First-principles data

r2SCAN+rVV10 run on non-polar orthorhombic (Pbcn) ZrO2 with Se on 3.12% of the anion sites, Zr32O62Se2 cell at its equilibrium lattice parameters finished: mean Bader charge of Zr = 2.67 e, mean Bader charge of O = -1.34 e, mean Bader charge of Se = -1.07 e